Calculations on SiH3Cl adsorbed on Mo(111) with rev-vdW-DF2 (remark: some starts fell apart, so it may be short-lived) yield a shortest Si–Mo bond length between adsorbate and surface of 2.50 Å, a shortest H–Mo bond length between adsorbate and surface of 1.85 Å, a shortest Cl–Mo bond length between adsorbate and surface of 2.58 Å, a longest Si–H bond in the adsorbed species of 1.79 Å and an adsorbate Si–Cl bond length of 2.27 Å.